Calculated properties

## V_O defect in the interface region of HfSiO4 on Si(001), depth 2.9 Å in a-HfSiO4 from interface 2, the lower face of Si(001), with 3 Hf nearest neighbours
HSE06 results
remark: one site in one model; one charge is only metastable; includes a wider rearrangement of the stack; the carrier is trapped on other atoms nearby; not converged with the cell's size; this method missed its lab check; includes rebonding
mass-weighted structural difference between the equilibrium geometries in charge states +1 and 0: 14.2 amu^½ Å

## diamond cubic Si, complex formed by substitutional platinum and substitutional boron, N↑ − N↓ equivalent to 0 μB at q = +1 and 1 μB at q = 0
HISS results
generalised configuration coordinate offset ΔQ between the +1 and 0 charge states: 1.36 amu^½ Å
max. atomic displacement, +1/0: 0.08 Å

## cubic Sc2O3 in Ia-3, Zr on Sc's site, on the Sc site with 6 O neighbours at a mean 2.12 Å, net spin 0 μB at charge +1 and 1 μB at charge 0
DD-r2SCAN results
remark: one charge is never the lowest (negative U)
generalised configuration coordinate offset ΔQ between the +1 and 0 charge states: 2.42 amu^½ Å
max. atomic displacement, +1/0: 0.17 Å

## wurtzite GaN, complex formed by scandium replacing gallium and beryllium replacing gallium, N↑ − N↓ equivalent to 1 μB at q = 0 and 0 μB at q = -1
HSE06 results
generalised configuration coordinate offset ΔQ between the 0 and -1 charge states: 2.84 amu^½ Å
max. atomic displacement, 0/-1: 0.43 Å

## zincblende GaAs in F-43m, complex formed by an arsenic monovacancy and carbon replacing arsenic, net magnetization 0 μB (q = 0), 1 μB (q = -1), metastable geometry for q = 0
HSE06 results
remark: one charge is never the lowest (negative U)
generalised configuration coordinate offset ΔQ between the 0 and -1 charge states: 5.35 amu^½ Å
max. atomic displacement, 0/-1: 0.59 Å

## zincblende GaP, gallium on the phosphorus site, N↑ − N↓ equivalent to 3 μB at q = +1 and 2 μB at q = 0
DD-r2SCAN results
remark: the spin is unsure
generalised configuration coordinate offset ΔQ between the +1 and 0 charge states: 2.25 amu^½ Å
max. atomic displacement, +1/0: 0.10 Å

## cubic Y2O3 in Ia-3, F on O's site, net spin 0 μB at charge +1 and 1 μB at charge 0
HSE06 results
generalised configuration coordinate offset ΔQ between the +1 and 0 charge states: 2.93 amu^½ Å
max. atomic displacement, +1/0: 0.18 Å

## InGaZnO4 in P2/m, N on O's site next to Sn on Ga's site, with its cations ordered, on the O site with 2 Ga + 2 Zn neighbours at a mean 2.03 Å, net spin 1 μB at charge +1 and 0 μB at charge 0, in a metastable form at charge 0
HSE06 results
generalised configuration coordinate offset ΔQ between the +1 and 0 charge states: 3.33 amu^½ Å
max. atomic displacement, +1/0: 0.23 Å